Calculated properties

perovskite SrZrO3:Sn (2 Sn_Zr per 8 f.u.), one quasi-random cell, stress-free by LDA (remark: not checked against measurements) => relative energy ΔE referenced to 0.75 perovskite SrZrO3 and 0.25 perovskite SrSnO3 -29.8 meV per formula unit